Zr8VSn2 [Immm] / r2SCAN meta-GGA / Weiss temperature 296 K
CaV2O6 [C2/m], oxygen vacancy, site 4i at 0.09 0 0.73 / HSE06 hybrid DFT (remark: further charges may be stable) / E(+/0) - E_VBM 3.15 eV / E_CBM - E(+/0) 1.36 eV
Pd(SO4)2 [C2/m], at 600 K / r²SCAN+rVV10 / ω at 90% κph accumulation (100 nm grains) 355 cm-1
Y2BiO2 [I4/mmm] / r2SCAN meta-GGA / visible light transmittance of a 10 nm film 84 %
Ni2RhIr2 [P-3m1], 193Ir Mössbauer spectrum / r2SCAN meta-GGA / ΔEQ(Ir) 0.85 mm/s / Vzz at the Ir nucleus 5.52 ×10²¹ V/m² / Ir quadrupolar asymmetry parameter ηQ 0.00
K2UBrCl6 [P1] / r²SCAN+U shifted to the HSE06 gap / lowest photon energy with direct absorption coefficient α_dir ≥ 10 μm⁻¹ 2.20 eV
rutile MoO2 [P42/mnm], Mo 3d core level, reference: molybdenum, in space group 229 / r2SCAN meta-GGA / core-electron binding energy (CEBE) measured from the Fermi level 229.08 eV / shift in binding energy 1.18 eV / core-hole screening contribution to the binding energy shift 0.06 eV
Tb3Os [Pnma] / r2SCAN meta-GGA / Vzz at the Os nucleus 14.2 ×10²¹ V/m² / Os quadrupolar asymmetry parameter ηQ 0.02 / absolute value of eQV_zz/h at the osmium nucleus 296 MHz / highest Os NQR frequency 148 MHz
KNbF6 [P42/mcm], holes / r²SCAN + SOC (remark: The holes are so heavy that they may hop rather than move in bands, which the calculation assumes) / peak τ-scaled power factor σS²/τ at 600 K 8.5 ×10¹⁰ W/(m K² s) / peak τ-scaled power factor σS²/τ at 900 K 9.2 ×10¹⁰ W/(m K² s)
MnInSn2S5 [P21] / r²SCAN+rVV10 / hole effective mass at 18° from the c* axis 0.50 mₑ / mh* (∥ b) 0.51 mₑ / hole effective mass mh* at 18° from [100] 3.2 mₑ
LaRhAuAl2 [P4/nmm], 197Au Mössbauer spectrum / r2SCAN meta-GGA / ΔEQ(Au) 0.46 mm/s / Vzz at the Au nucleus 4.30 ×10²¹ V/m² / Au quadrupolar asymmetry parameter ηQ 0.00
Bi2In3S7 [Cmc21] / r²SCAN+rVV10 / Bi a-axis RMS displacement at 298 K 0.134 Å / √⟨u_b²⟩ of Bi at 298 K 0.128 Å / root-mean-square displacement of bismuth along the c axis at 298 K 0.129 Å / In a-axis RMS displacement at 298 K 0.143 Å / √⟨u_b²⟩ of In at 298 K 0.128 Å / root-mean-square displacement of indium along the c axis at 298 K 0.140 Å
Rh6IrPt [P4/mmm], 193Ir Mössbauer spectrum / r2SCAN meta-GGA / ΔEQ(Ir) -0.35 mm/s / Vzz at the Ir nucleus -2.30 ×10²¹ V/m² / Ir quadrupolar asymmetry parameter ηQ 0.00
silicon nitride (10-10) (P63/m)/bismuth sulfide (100) (Pnma) heterointerface / r²SCAN+rVV10 with HSE06 band edges (remark: this method missed its lab check) / conduction-band edge of Si3N4 above that of Bi2S3 4.02 eV
Ti3TeCl7 [P3m1] / r²SCAN+U+rVV10 shifted to the HSE06 gap / theoretical onset–gap separation (E_onset − E_gap) 0.10 eV / lowest photon energy with direct absorption coefficient α_dir ≥ 10 μm⁻¹ 2.46 eV / 589 nm absorption coefficient due to k-conserving transitions 0.00 per μm / limiting efficiency of a 0.5-micrometre-thick solar cell based on the direct absorption spectrum 14.4 %
Ruddlesden-Popper Ba2SnO4 [I4/mmm], holes / HSE06 + SOC / S (900 K, doping 1e+18 cm⁻³) 860 μV/K / S (900 K, doping 1e+19 cm⁻³) 661 μV/K / S (900 K, doping 1e+20 cm⁻³) 463 μV/K / S (900 K, doping 1e+21 cm⁻³) 268 μV/K
Y2IrAl4Ge2 [I4/mmm], 193Ir Mössbauer spectrum / r2SCAN meta-GGA / ΔEQ(Ir) 2.10 mm/s / Vzz at the Ir nucleus 13.6 ×10²¹ V/m² / Ir quadrupolar asymmetry parameter ηQ 0.00
TmMoO4F [C2/m], niobium-for-molybdenum substitution, in the growth that favours it most / r²SCAN with HSE06 band edges (remark: further charges may be stable) / ΔEf(q = 0) with the Fermi energy at the VBM 2.92 eV / ΔEf(q = -1) with the Fermi energy at the VBM 4.50 eV
rutile (TiO2), boron interstitial / r²SCAN with HSE06 band edges (remark: further charges may be stable) / E(3+/2+) - E_VBM 3.27 eV / E_CBM - E(3+/2+) 0.12 eV
Mg5PtAu6 [Immm] / r2SCAN meta-GGA / Vzz at the Pt nucleus 5.31 ×10²¹ V/m² / Pt quadrupolar asymmetry parameter ηQ 0.22
V3AuC2 [P63/mmc] / r2SCAN meta-GGA / Vzz at the Au nucleus -16.4 ×10²¹ V/m² / Au quadrupolar asymmetry parameter ηQ 0.00 / absolute value of eQV_zz/h at the gold nucleus 217 MHz / highest Au NQR frequency 108 MHz
Mn2(AsO4)(OH) [Pnnm], at 300 K / r²SCAN+U / 100 × τ_4ph⁻¹/τ_total⁻¹ for heat-carrying modes 13 / off-diagonal contribution to lattice thermal conductivity in percent 16
WMoFeB2 [Imm2] / r²SCAN + SOC / orbital moment μL of W with magnetisation parallel to [013] -0.006 Bohr magnetons / orbital moment μL of Mo with magnetisation parallel to [013] -0.004 Bohr magnetons / orbital moment μL of Fe with magnetisation parallel to [013] 0.073 Bohr magnetons
SnGeTe2 [R3m], holes / HSE06 + SOC / peak τ-scaled power factor σS²/τ at 300 K under the constraint abs(S) ≥ 100 μV K⁻¹ 3.7 ×10¹⁰ W/(m K² s)
Sr5Co3F19 [Cc] / r²SCAN+U / n(Co 3d) per atom summed over filled states 6.6 / Co 3d-band center vs. VBM (occupied states) -4.45 eV / n(F 2p) per atom summed over filled states 5.7 / F 2p-band center vs. VBM (occupied states) -2.04 eV
Ba4Bi2O [I4mm], Bi vacancy, site 2a at 0 0 0.53 / r²SCAN+rVV10 with HSE06 band edges / zero-phonon energy for hole capture at a centre of charge +1 0.70 eV
BiBO3 [P21/c], europium-for-bismuth substitution / r²SCAN with HSE06 band edges / E_CBM - E(−/2−) 0.42 eV
Pt2HfSi [Cmcm] / r2SCAN meta-GGA / Si quadrupolar asymmetry parameter ηQ 0.37
NaAuS2 [P21/c] / r2SCAN meta-GGA / absolute value of eQV_zz/h at the gold nucleus 289 MHz / highest Au NQR frequency 146 MHz
ZnAl4As4Se [R3m] / HSE06 + SOC / intrinsic Saa(900 K) -496 μV/K / thermopower S (undoped, c direction, 900 K) -831 μV/K
La2Ti2SiO9 [C2/m], Ti on Si's site, in the growth that favours it most / r²SCAN with HSE06 band edges / E_form (EF at midgap) 0.62 eV
PbNpOsO6 [P-31c], 189Os Mössbauer spectrum / r2SCAN meta-GGA / Mössbauer quadrupole coupling of osmium -3.04 mm/s / Vzz at the Os nucleus -4.27 ×10²¹ V/m² / Os quadrupolar asymmetry parameter ηQ 0.33